Calculations on wurtzite AlN with B on 8.33% of the cation sites ((0001) film at -2% biaxial strain, one quasi-random Al44B4N48 cell, lowest unconstrained path found for polarization reversal in 48 formula units) with r²SCAN+rVV10 (remark: not checked against measurements) yield a ferroelectric switching barrier of 92.2 meV per formula unit. With HSE06 on r²SCAN+rVV10 geometries, we obtain for Ti-substituted Pca2₁ Hf$_{0.5}$Zr$_{0.5}$O$_{2}$, 9.38% of cation sites (zero stress, single Zr$_{15}$Hf$_{14}$Ti$_{3}$O$_{64}$ SQS, homogeneous polarization switching via the tetragonal phase) (remark: not checked against measurements) a ferroelectric switching barrier of 48.1 meV per formula unit. With HSE06 on r²SCAN+rVV10 geometries, we obtain for polar orthorhombic (Pca21) HfO2 with La on 6.25% of the cation sites, Gd on 6.25% of the cation sites and compensating vacancies on 3.12% of the O sites (stress-free, one quasi-random Hf28La2Gd2O62 cell, uniform polarization reversal through the tetragonal structure) (remark: not checked against measurements; includes an atom's hop to another site) a ferroelectric switching barrier of 27.4 meV per formula unit. Calculations on polar orthorhombic (Pca21) ZrO2 with Sr on 3.12% of the cation sites and compensating vacancies on 1.56% of the O sites ((001) film at -3% biaxial strain, one quasi-random Zr31SrO63 cell, uniform polarization reversal with the polar and spacer layers swapping roles) with PBEsol (remark: not checked against measurements) yield a ferroelectric switching barrier of 51.0 meV per formula unit, a reaction energy of polarization switching, E$_{final}$ − E$_{initial}$, without dopant rearrangement of 29.1 meV per formula unit and a P$_{s}$ along c (ΔP/2) of 58.4 μC/cm2. With LDA, we obtain for Y-substituted wurtzite AlN (16.7% cation-site substitution) ((0001) film, +2% biaxial strain, one Al$_{40}$Y$_{8}$N$_{48}$ SQS, lowest-barrier unconstrained switching path found, 48 f.u.) (remark: not checked against measurements) a ferroelectric switching barrier of 58.4 meV per formula unit. Calculations on wurtzite GaN with Be on 16.7% of the cation sites and Sn on 16.7% of the cation sites (stress-free, one quasi-random Ga32Be8Sn8N48 cell, lowest unconstrained path found for polarization reversal in 48 formula units) with PBEsol (remark: not checked against measurements) yield a ferroelectric switching barrier of 95.5 meV per formula unit. Calculations on polar orthorhombic HfO$_{2}$ (space group Pca2_1) with 6.25% of the cations replaced by La and 6.25% by Nb (cell relaxed to zero stress, single Hf$_{28}$La$_{2}$Nb$_{2}$O$_{64}$ SQS, all units switched together through Pbcm, oxygen penetrating the cation planes) with r2SCAN (remark: not checked against measurements) yield a ferroelectric switching barrier of 158.6 meV per formula unit, a reaction energy of polarization switching, E$_{final}$ − E$_{initial}$, without dopant rearrangement of 2.5 meV per formula unit and a P$_{s}$ along c (ΔP/2) of 69.7 μC/cm2. With PBEsol, we obtain for polar orthorhombic (Pca21) HfO2 with Mg on 3.12% of the cation sites and compensating vacancies on 1.56% of the O sites ((111) film at +3% biaxial strain, one quasi-random Hf31MgO63 cell, uniform polarization reversal through the tetragonal structure) (remark: not checked against measurements; the tetragonal structure is no minimum here, so the path may pass by others) a ferroelectric switching barrier of 31.4 meV per formula unit, a reaction energy of polarization switching, E$_{final}$ − E$_{initial}$, without dopant rearrangement of 3.3 meV per formula unit and a P$_{s}$ along c (ΔP/2) of 40.8 μC/cm2. With r2SCAN, we obtain for Ge-substituted Pca2₁ Hf$_{0.5}$Zr$_{0.5}$O$_{2}$, 6.25% of cation sites ((001) film, -2% biaxial strain, Hf$_{15}$Zr$_{15}$Ge$_{2}$O$_{64}$ SQS cell, homogeneous polarization switching via the tetragonal phase) (remark: not checked against measurements) a ferroelectric switching barrier of 41.3 meV per formula unit, a reaction energy of polarization switching, E$_{final}$ − E$_{initial}$, without dopant rearrangement of 10.5 meV per formula unit and a P$_{s}$ along c (ΔP/2) of 50.6 μC/cm2. Calculations on wurtzite AlN ((0001) film at -1% biaxial strain, lowest unconstrained path found for polarization reversal in 48 formula units) with HSE06 on r²SCAN+rVV10 geometries (remark: not checked against measurements) yield a ferroelectric switching barrier of 98.3 meV per formula unit. Calculations on Zn-doped wurtzite AlN with 12.5% cation substitution and compensating N vacancies on 4.17% of N sites (zero stress, single Al$_{42}$Zn$_{6}$N$_{46}$ SQS, homogeneous polarization switching via the nonpolar h-BN-like phase) with HSE06 on r²SCAN+rVV10 geometries (remark: not checked against measurements) yield a ferroelectric switching barrier of 207.5 meV per formula unit. Calculations on wurtzite AlN with Zn on 25% of the cation sites and V on 12.5% of the cation sites (stress-free, one quasi-random Al30Zn12V6N48 cell, uniform polarization reversal through the layered hexagonal structure) with HSE06 on r²SCAN+rVV10 geometries (remark: not checked against measurements) yield a ferroelectric switching barrier of 190.6 meV per formula unit. With LDA, we obtain for wurtzite AlN carrying Zn on the cation sublattice at 8.33% site occupancy and O on the anion sublattice at 8.33% site occupancy (zero stress, single Al$_{44}$Zn$_{4}$N$_{44}$O$_{4}$ SQS, homogeneous polarization switching via the nonpolar h-BN-like phase) (remark: not checked against measurements) a ferroelectric switching barrier of 195.0 meV per formula unit and a reaction energy of polarization switching, E$_{final}$ − E$_{initial}$, without dopant rearrangement of 7.3 meV per formula unit. With PBEsol, we obtain for polar o-ZrO$_{2}$ with 9.38% of the cations replaced by Ca and 4.69% of the O sites left vacant as compensation (σ = 0, Zr$_{29}$Ca$_{3}$O$_{61}$ SQS (one configuration), lowest path found for P reversal of 32 f.u., no constraint on the path) (remark: not checked against measurements; the polar phase is strongly distorted) a ferroelectric switching barrier of 60.2 meV per formula unit. Calculations on polar orthorhombic (Pca21) ZrO2 with Ce on 6.25% of the cation sites ((001) film at -3% biaxial strain, one quasi-random Zr30Ce2O64 cell, lowest unconstrained path found for polarization reversal in 32 formula units) with HSE06 on r²SCAN+rVV10 geometries (remark: not checked against measurements; the path passes a structure below both polar states) yield a ferroelectric switching barrier of 37.4 meV per formula unit. With r²SCAN+rVV10, we obtain for B-substituted wurtzite Al$_{0.67}$Sc$_{0.33}$N (2.08% cation-site substitution) (σ = 0, Al$_{31}$Sc$_{16}$BN$_{48}$ SQS (one configuration), lowest path found for P reversal of 48 f.u., no constraint on the path) (remark: not checked against measurements) a ferroelectric switching barrier of 55.1 meV per formula unit.